First-principles data

HSE06 gives Zn on In's site next to interstitial F in bixbyite In2O3 in Ia-3 (charge -1, spin 1/2, on the In site with 6 O at a mean 2.18 Å, about C1 symmetry, nucleus: In with 6 O at 2.15 to 2.24 Å, 4.51 Å from the atom with the most spin) (remark: the isotropic part lacks core polarization) an isotropic ¹¹⁵In hyperfine coupling a of -21.8 MHz and an axial ¹¹⁵In hyperfine coupling b (A∥ = a + 2b) of 1.44 MHz.